At the r²SCAN+rVV10 with HSE06 band edges level, RuAl₂(101) [Fddd]/AsS₂(100) [P2₁] shows a valence offset (film less substrate) of 1.12 eV and a conduction offset (film less substrate) of -0.34 eV.
At the r²SCAN+rVV10 with HSE06 band edges level, SiO₂(101) [P4₁2₁2]/MnTiO₃(0001) [R3̄] shows a valence offset (film less substrate) of -2.81 eV and a conduction offset (film less substrate) of 1.39 eV.
According to r²SCAN+rVV10 with HSE06 band edges, SnSe₂(0001) [P3̄m1]/Bi₂O₂Se(101) [I4/mmm] has a valence offset (film less substrate) of -0.83 eV.
According to r²SCAN+rVV10 with HSE06 band edges, R3m GeTe(11-20) on R-3m LaSb5O12(10-14) has a valence offset (film less substrate) of 3.42 eV and a conduction offset (film less substrate) of -0.58 eV.
According to r²SCAN+rVV10 with HSE06 band edges, LaCrO₃(100) [Pnma]/ZnSnO₃(112̄0) [R3c] has a valence offset (film less substrate) of 0.74 eV and a conduction offset (film less substrate) of 2.00 eV.
According to r²SCAN+rVV10 with HSE06 band edges, Pnma SrV2O6(001) on P-4m2 AlGaAs2(100) [zincblende (110)] has a valence offset (film less substrate) of -2.76 eV and a conduction offset (film less substrate) of -0.30 eV.
At the HSE06 level, CdTe(100) [F4̄3m]/AgI(100) [F4̄3m], fit 2 (remark: not checked against measurements) shows a valence offset (film less substrate) of -0.11 eV and a conduction offset (film less substrate) of -1.08 eV.
At the r²SCAN+rVV10 with HSE06 band edges level, MgBr₂(0001) [P3̄m1]/ZrMo₂O₈(201̄) [C2/c] shows a valence offset (film less substrate) of 1.56 eV and a conduction offset (film less substrate) of 2.69 eV.
According to r²SCAN+rVV10 with HSE06 band edges, P41212 SiO2(101) on P-3m1 HfSe2(0001) has a valence offset (film less substrate) of -3.85 eV and a conduction offset (film less substrate) of 2.71 eV.
According to r²SCAN+rVV10 with HSE06 band edges, HfGeO₄(112) [I4₁/a]/PbSe(110) [Fm3̄m] has a valence offset (film less substrate) of -2.94 eV.
At the r²SCAN+rVV10 with HSE06 band edges level, BaSe₃(100) [P4̄2₁m]/InN(0001)A [P6₃mc] shows a valence offset (film less substrate) of 0.41 eV and a conduction offset (film less substrate) of 1.58 eV.
At the r²SCAN+rVV10 with HSE06 band edges level, AlInP₂(100) [P4̄m2] [zincblende (110)]/Ca₃AsN(100) [Pnma] shows a valence offset (film less substrate) of 0.42 eV and a conduction offset (film less substrate) of 0.98 eV.